{"compound": "tetragonal thallium indium telluride", "space_group": "I-42d", "method": "r2SCAN", "heat of formation [eV per atom]": -0.4}
{"compound": "stannite SnHgCu₂Se₄", "method": "HSE06", "heat of formation [eV per atom]": -0.4}
{"compound": "AlOF", "space_group": "P-3", "method": "HSE06+D3", "heat of formation [eV per atom]": -3.4}
{"compound": "monoclinic Ru₅La₁₀Cl₄", "space_group": "C2/m", "method": "r2SCAN+rVV10", "heat of formation [eV per atom]": -1.0}
{"compound": "orthorhombic MgLi₄P₂", "space_group": "Pmm2", "method": "r2SCAN", "heat of formation [eV per atom]": -0.8}
{"compound": "tetragonal NiTa₄P", "space_group": "P4/mcc", "method": "r2SCAN", "heat of formation [eV per atom]": -0.5}
{"compound": "EuGaGe", "space_group": "P-3m1", "method": "r2SCAN", "heat of formation [eV per atom]": -0.7}
{"compound": "monoclinic MoP₃", "space_group": "P2₁/m", "system": "no spin", "method": "r2SCAN", "heat of formation [eV per atom]": -0.3}
{"compound": "trigonal Cd₂Si₇P₇Te₂", "space_group": "P-3", "method": "r2SCAN+rVV10", "heat of formation [eV per atom]": -0.2}
{"compound": "trigonal LaSr₂F₇", "space_group": "P3m1", "method": "HSE06", "heat of formation [eV per atom]": -4.1}
{"compound": "tetragonal Rh₄Mn₂TiGe", "space_group": "P4/nmm", "method": "r2SCAN", "heat of formation [eV per atom]": -0.7}
{"compound": "Re5FeB2", "space_group": "Amm2", "method": "r2SCAN", "heat of formation [eV per atom]": -0.2}
{"compound": "tetragonal FeCuRb₂O₄", "space_group": "I-4", "method": "PBE", "heat of formation [eV per atom]": -1.2}
{"compound": "rhombohedral WTaLiO₆", "space_group": "R3", "method": "r2SCAN", "heat of formation [eV per atom]": -2.6}
{"compound": "orthorhombic CuLi₂N", "space_group": "Pnma", "method": "r2SCAN+rVV10", "heat of formation [eV per atom]": -0.4}
{"compound": "KCuP2S6", "space_group": "P1", "method": "r2SCAN+rVV10", "heat of formation [eV per atom]": -0.6}